Computed values

When the La-Ni-Ir compound La$_5$Ni$_2$Ir$_3$ (space group Immm) (wavelength: 2000, thickness: 10) is calculated with r²SCAN+rVV10, the chroma C* is 1, the share of sunlight that a flat surface absorbs is 43 %, the share of daylight that a film 10 nm thick passes is 20 % and the width of the hyperbolic range of photon energy is 0.00 eV.